[WC] TiBaN2 (I-42d, #122) (remark: doubtful: it includes the strain energy of another functional's geometry): E_f = -1.37 eV atom⁻¹